1. Cu$_{2}$O(100) at a bridging OH coverage of 5.6 nm⁻² (a proxy for the native oxide on Cu) versus amorphous SiO$_{2}$ at a surface OH coverage of 4.1 nm⁻², initial uptake of MoCl5 after the inhibitor bis(dimethylamino)dimethylsilane (100 Pa; a layer with a one-molecule gap in each cell wherever it stays), precursor partial pressure 10 Pa: transition-state theory on optB88-vdW//r2SCAN+rVV10 (no better than guessing on published processes) (remark: r2SCAN+rVV10 missed its lab check on sticking probabilities; first steps on ideal surfaces, not a film's selectivity; one patch of a glass that a learned potential made; the slab has a lower form; this approach missed its lab check on selectivity; uptake on oxidised Cu may be too high) log10 of the uptake rate on oxidised Cu over that on SiO2 (250 °C) 4.1